First-principles data

r2SCAN+D3(BJ) run on orthorhombic Ga3TlO4Cl4 in Fmm2, orthorhombic finished: mean nearest-neighbour (NN) distance of gallium for a coordination number of 6 = 2.138 Å
r2SCAN run on monoclinic In2Ge2ScGaTe6 in C2, monoclinic finished: mean nearest-neighbour (NN) distance of gallium for a coordination number of 6 = 3.083 Å, mean nearest-neighbour (NN) distance of scandium for a coordination number of 6 = 2.963 Å
HSE06 run on orthorhombic GaAlMgO4 in Imma, orthorhombic finished: mean nearest-neighbour (NN) distance of gallium for a coordination number of 6 = 1.984 Å
HSE06 run on monoclinic gallium orthovanadate (GaVO4) in C2/m, monoclinic finished: mean nearest-neighbour (NN) distance of gallium for a coordination number of 6 = 1.976 Å